[PBEsol ΔSCF on r²SCAN geometries] InGaZnO4 [P2/m], complex formed by a substitutional W impurity at the In site and a F interstitial defect (W_In–F_i), Ga and Zn ordered in rows, charge +2, on the In site with 6 O at 2.17 to 2.23 Å, atom: O with 1 W at 1.75 Å, 1 Zn at 2.08 Å and 1 F at 2.24 Å, 1.8 Å from the defect (remark: such values missed their lab check): core-level O 1s binding-energy shift (relative to the same site in the perfect crystal) = 1.11 eV, core-level O 1s binding-energy shift (relative to the mean over O's sites in the perfect crystal) = 0.88 eV